* carborundum (Imm2, No. 44), at 2 GPa: r2SCAN longest C–X distance (X = first-shell neighbor) 1.622 Å, change in cell volume -1.011 %